With r2SCAN+rVV10, we obtain for 3C-SiC in F-43m a mean surface energy of the equilibrium shape of 3.50 J/m², a flatness of the equilibrium shape of 1, an elongation of the equilibrium shape of 1, a sphericity of the equilibrium shape of 0.94 and a formation energy of a 5 nm particle of -0.035 eV per atom. In the lab, SiC (hexagonal, P63mc) shows a mean surface energy of 3 J/m². With r²SCAN, we obtain for the (132) surface of Ir5Si4 in P4/m a surface energy of 1.2 J/m². With r²SCAN, we obtain for LuRbCs2H6 in Fm-3m a density of 3.90 g/cm³ and a cohesive energy of 2.44 eV/atom. Calculations on Na2Hf3N4 in R-3m with r²SCAN (remark: with spin-orbit coupling) yield an energy above competing phases of 51 meV/atom. Calculations on calcite-type InBO3 with r²SCAN yield a density of 5.49 g/cm³, an energy above competing phases of -90 meV/atom and a cohesive energy of 5.71 eV/atom. Calculations on ZrTaBC in Cmcm with r²SCAN yield a formation energy of -0.9 eV per atom. With r²SCAN, we obtain for SnAl6O11 in C2/m a formation energy of -3.0 eV per atom. Calculations on the (111) surface of BeZn4HgTe6 in P-421m with r2SCAN+rVV10 (remark: may be polar) yield a surface energy of 0.5 J/m². Calculations on NiFe3Zr2 in P1 with r²SCAN yield a volume of 15 Å³ per atom. With GGA-PBEsol, we obtain for Sc4CsSe6 in P2/m a surface energy of the lowest termination of the easiest face of 0.17 J/m² and a work function of the lowest termination of the easiest face of 1.28 eV. With r2SCAN+D4, we obtain for ScI2 in P-3m1 a volume of 35 Å³ per atom. With r²SCAN, we obtain for the (100) surface of YNiO3 in Pnma a surface energy of 1.6 J/m². With r²SCAN, we obtain for Ru2TiMg2 in I4/mmm a bulk modulus of 97 GPa. Calculations on PdNbTe4 in P4/mcc with r2SCAN+rVV10 yield a magnetic moment of 0.0 μB per atom. With r2SCAN+U ΔSCF, scaled to measurement, we obtain for Sc3Lu3Gd10O24 in R3 an estimated energy of Ce³⁺'s lowest 4f-5d absorption of 2.26 eV. Calculations on Mo3Cr2O12 in Pbcn with r²SCAN yield a largest atomic moment of 2.34 μB, a magnetisation of 0.00 T and a lead of parallel spins over the best other order of -13 meV per magnetic atom.